Q: What does HSE06-D3(BJ)//r2SCAN+rVV10 give for the reaction GeH3* → GeH2* + H* (decomposition of an adsorbed fragment; the group's H moves to a surface Si atom that is two bonds from its site) at the two atoms of one dimer (Si-GeH3 and Si-H) on otherwise bare Si(001)-(2×1) with one Ge atom immediately beneath the site (2.36 nm² cell) (remark: r2SCAN+rVV10 missed its lab check on barriers; a lower path may exist; may be too high, as neighbouring dimers tilt alike at a saddle)?
A: The activation barrier is 0.76 eV and the reverse barrier is 0.26 eV.

Task: estimate the HSE06-D3(BJ)//r2SCAN+rVV10 result for the reaction C2H5* + H* → C2H6(g) (recombinative desorption) at a threefold atom at the trench's edge and the dimer atom that it bears (In-C2H5 and As-H) on otherwise clean InAs(001)-β2(2×4) (2.96 nm² cell) (remark: r2SCAN+rVV10 missed its lab check on barriers; a higher saddle may lie on the way).
Answer: activation barrier 1.69 eV and reverse barrier (from the adsorbed products) 2.25 eV

Q: What does rev-vdW-DF2 on r2SCAN+rVV10 geometries give for the reaction Si-O + HCl → Si-Cl + H-O of one molecule with one Si-O bond in non-crystalline Hf2Si2O5N2 (at the bond with the lowest transition state found) (remark: barely checked against measurements; a learned potential made the glass; probably about 0.2 eV too low, to judge by coupled cluster on molecules; the search is unsure in glasses with a metal; the molecule may have easier ways to react; the attacked bond doesn't fully break; a higher saddle may lie on the way; includes the molecule's move from another atom, where it may react more easily)?
A: The activation barrier (from the molecule's lowest state beside the bond) is 0.37 eV.

Task: estimate the ωB97M-V//r2SCAN+rVV10 result for the reaction O-Ga(NMe2)2* + H → O-Ga(NMe2)(NMeCH2)* + H2 (hydrogen abstraction by a radical; following O-H* + Ga(NMe2)3 → O-Ga(NMe2)2* + HNMe2; the grafted Ga is bonded to one O and one OH of the surface) on hydroxylated (101) surface of α-cristobalite SiO2, 4.9 OH nm⁻², all single silanols (1.63 nm² cell) (remark: not checked against measurements).
Answer: activation barrier (from the adsorbed state) 0.10 eV, transition-state energy (relative to the separated reactants) 0.25 eV and reverse barrier (from the adsorbed products) 0.75 eV

Q: What does rev-vdW-DF2//r2SCAN+rVV10 give for the reaction GaCl3(g) → GaCl2* + Cl* (dissociative adsorption; GaCl2 goes to the As atom and Cl to the Ga atom) at two bonded surface atoms (bare Ga and bare As) on clean (2×2)-reconstructed GaAs(111)A surface (1.66 nm² cell) (remark: r2SCAN+rVV10 missed its lab check on barriers)?
A: The activation barrier (from the adsorbed state) is 0.13 eV and the transition-state energy (relative to the separated reactants) is -1.39 eV.

Q: What does HSE06-D3(BJ)//r2SCAN+rVV10 give for the reaction Ge-H* + WF6 → Ge-WF5* + HF (ligand exchange on a hydrogen-ended surface) on Ge(111), with one H on each top Ge atom (1.25 nm² cell) (remark: not checked against measurements; its electronic state is in doubt)?
A: The activation barrier (from the adsorbed state) is 1.64 eV and the overall barrier (largest rise from any state to a later one, desorption included) is 1.64 eV.

Q: What does HSE06-D3(BJ)//r2SCAN+rVV10 give for the reaction O-Zr(C5H5)(NMe2)2* + O3 → O-Zr(C5H5)(NMe2)(NMeCH2-OOOH)* (oxidant's insertion; following O-H* + ZrCp(NMe2)3 → O-Zr(C5H5)(NMe2)2* + HNMe2; the grafted Zr is bonded to two O of the surface) on hydroxylated monoclinic ZrO2(-111), with 4.5 bridging OH per nm² (1.33 nm² cell) (remark: not checked against measurements; a barrierless path may exist; a lower path may exist; a spin crossing wasn't calculated; an electron probably moves on adsorption; one determinant describes ozone poorly; other bonds change too; the surface has already gained unpaired spins)?
A: The activation barrier (from the adsorbed state) is 1.10 eV.

Task: estimate the ωB97M-V//r2SCAN+rVV10 result for the reaction O-H* + (O)2TiCl2* → (O)3TiCl* + HCl (later ligand exchange; following O-H* + TiCl4 → O-TiCl3* + HCl and then O-H* + O-TiCl3* → (O)2TiCl2* + HCl; the grafted Ti is bonded to two O and one OH of the surface) on hydroxylated α-Al2O3(0001) surface (15.3 bridging OH nm⁻²) (1.37 nm² cell) (remark: r2SCAN+rVV10 missed its lab check on barriers; a higher saddle may lie on the way; a lower path may exist; the products lie above the transition state; the saddle covers only part of the step).
Answer: activation barrier 0.51 eV and overall barrier (largest rise from any state to a later one, desorption included) 1.05 eV

Task: estimate the ωB97M-V//r2SCAN+rVV10 result for the ligand transfer F* + Zn(CH3)2 → CH3* + ZnF(CH3), which hands CH3 to the added Al atom (originally bonded to 5 F) on α-AlF3(01-12) with one added AlF3 unit (1.92 nm² cell) (remark: r2SCAN+rVV10 missed its lab check on barriers).
Answer: activation barrier (from the adsorbed state) 1.38 eV, transition-state energy (relative to the separated reactants) 0.42 eV and reverse barrier (from the adsorbed products) 1.30 eV

Q: What does RPBE//r2SCAN+rVV10 give for the etch step *RuF2 + *F → RuF3(g) (the Ru is an adatom, and takes F from the terrace) on RuAl(110) with 4.0 F per nm² on the terrace (1.00 nm² cell) (remark: not checked against measurements; a higher saddle may lie on the way; its electronic state is in doubt; r2SCAN+rVV10's magnetism here may be an artefact)?
A: The activation barrier is 0.91 eV and the reverse barrier (from the adsorbed products) is 0.12 eV.

Q: What does PBE0-D3(BJ) on r2SCAN+rVV10 geometries give for the reaction Zr-O + H2 → Zr-H + H-O of one molecule with one Zr-O bond in non-crystalline Zr2Al2O7 (at the bond with the lowest transition state found) (remark: barely checked against measurements; a learned potential made the glass; probably about 0.2 eV too low, to judge by coupled cluster on molecules; the search is unsure in glasses with a metal)?
A: The activation barrier (from the molecule's lowest state beside the bond) is 0.39 eV.

Task: estimate the HSE06-D3(BJ)//r2SCAN+rVV10 result for the reaction I* + H* → HI(g) (recombinative desorption) at the two atoms of one dimer (Ge-I and Sn-H) on otherwise hydrogen-covered germanium (001)-(2×1) surface (2.56 nm² cell) (remark: r2SCAN+rVV10 missed its lab check on barriers).
Answer: activation barrier 1.60 eV, reverse barrier (from the adsorbed products) 0.02 eV and overall barrier (largest rise from any state to a later one, desorption included) 2.14 eV

Task: estimate the HSE06-D3(BJ)//r2SCAN+rVV10 result for the reaction N-H* + HfBr4 → N-HfBr3* + HBr (first ligand exchange) on β-Si3N4(0001) with 6.0 NH2 and 6.0 NH per nm² (1.50 nm² cell) (remark: r2SCAN+rVV10 missed its lab check on barriers; a lower path may exist).
Answer: activation barrier (from the adsorbed state) 0.65 eV

Q: What does RPBE//r2SCAN+rVV10 give for the reaction O-H* + Ta(NMe2)5 → O-Ta(NMe2)4* + HNMe2 (first ligand exchange) on OH-covered a-InGaZnO4 with 6.9 OH nm⁻² (1.16 nm² cell) (remark: r2SCAN+rVV10 missed its lab check on barriers; a barrierless path may exist; crowded by its periodic images; one patch of a glass that a learned potential made; the saddle may be that of another motion)?
A: The activation barrier (from an intermediate) is 0.26 eV and the transition-state energy (relative to the separated reactants) is 1.11 eV.

Q: What does ωB97M-V//r2SCAN+rVV10 give for the reaction O-H* + InMe3 → O-InMe2* + CH4 (first ligand exchange) on hydroxylated monoclinic HfO2(-111) with 2.3 terminal OH, 2.3 bridging OH and 2.3 H2O per nm² (1.31 nm² cell) (remark: r2SCAN+rVV10 missed its lab check on barriers; other bonds change too)?
A: The activation barrier (from the adsorbed state) is 0.74 eV and the overall barrier (largest rise from any state to a later one, desorption included) is 0.74 eV.

Q: What does HSE06-D3(BJ)//r2SCAN+rVV10 give for the etch step (*Si)2(*SiH)Si• + CHF3(g) → (*Si)2(*SiH)SiF + CHF2(g) (the dangling bond taking F from CHF3) on Si(100)-2×1 with the dangling bond of every dimer atom saturated by one H (1.18 nm² cell) (remark: this method missed its lab check on barriers; semilocal DFT tends to lower or remove radicals' barriers)?
A: The activation barrier (from the adsorbed state) is 1.44 eV, the transition-state energy (relative to the separated reactants) is 1.28 eV, the reverse barrier (from the adsorbed products) is 1.65 eV and the overall barrier (largest rise from any state to a later one, desorption included) is 1.44 eV.